amorphous SiO2 with 4.1 OH per nm², band of the O-C stretch of CH3 bonded to O (mixed with the Si-O stretch of O bonded to C and Si; the higher in wavenumber of 2 such; one mode per cell) at the reacting site after the step O-H* + SiPh(OMe)3 → O-SiPh(OMe)2* + MeOH, 1.5 nm² cell; r2SCAN+rVV10 (remark: not checked against measurements; one small patch, and a learned potential made the glass; the product may have lower forms); IR intensity per cell with the field normal to the surface 71 km/mol